First-principles data

MACE-MPA-0 (machine-learned potential) predicts that trigonal In2Al2SbAs3 (P3m1, No. 156) has a frequency of the lowest Γ-point optical mode (negative values denote imaginary frequencies) of 39.10 cm⁻¹. PBEsol+SOC gives ZrTiMoCo (P4mm) a theoretical band gap of 0.00 eV. HSE predicts that triclinic C10H8Br2F2Sb2Ni (P-1, No. 2) has a magnetic moment per atom of 0.08 μB/atom. HLE16 gives monoclinic Cs3Tl2GaO6 (C2/m, No. 12) ((010)-plane biaxial strain: +1.5%) a conduction-band effective mass of 0.43 m_e. r²SCAN gives tetragonal NbRu5CoAl5 (I-4m2, No. 119) (under 6 GPa pressure) a volume per atom of 13.1 A^3/atom. rVV10 gives 2H-VTe2 a formation enthalpy of -0.22 eV per atom. r²SCAN predicts that monoclinic CrV3P4 (Pm, No. 6) (+2% equibiaxial strain in (001), other strain components zero) has a D(E) averaged from about 0.2 eV below to about 0.2 eV above EF of 0.536 states/eV per atom and an average in-plane normal stress (+ tensile, − compressive) of 6.270 GPa. r²SCAN gives Zr2PdMn3Al2 (P3m1) (spins ferromagnetic) a cell length a of 4.332 Å, a lattice parameter c of 8.543 Å, a theoretical density of 6.070 g cm⁻³ and a mean distance to the closest neighbouring atom of 2.640 Å.